Simulation summary

With r²SCAN molecular dynamics, we obtain for the recoil ejection of Mg from the surface of initially clean MgO(100) in which O is replaced by 2 F, 5.7 per square nanometre (kick along the outward normal to Mg, 3 Mg-O and 2 Mg-F bonds to the surface, 2.27 Å below the highest atom, 1.41 nm² cell at 0 K, one trajectory at 13.92 eV recoil) an atomic-sphere magnetic moment of the Mg at t = 5.19 fs of 0.00 μ_B, an atomic-sphere magnetic moment of the Mg at t = 10.67 fs of 0.00 μ_B, an atomic-sphere magnetic moment of the Mg at t = 15.71 fs of 0.00 μ_B, an atomic-sphere magnetic moment of the Mg at t = 22.75 fs of 0.00 μ_B, an atomic-sphere magnetic moment of the Mg at t = 31.33 fs of 0.16 μ_B and an atomic-sphere magnetic moment of the Mg at t = 39.81 fs of 0.21 μ_B.